formula  space group  case  functional  remark  top optical phonon [cm-1]
SnSi₃C₄  P4̄3m  uniaxial strain ε = -1.6% along [111]  r²SCAN  without LO-TO splitting  819
TaW₆  Fmmm  -  PET-OMAD-S (machine-learned potential)  without LO-TO splitting  203
Hg2SeTe  P-4m2  +3.6% shear strain between [110] and [001]  GGA-PBE  without LO-TO splitting  136
HgSO₄  F4̄3m  -  r²SCAN  without LO-TO splitting  1125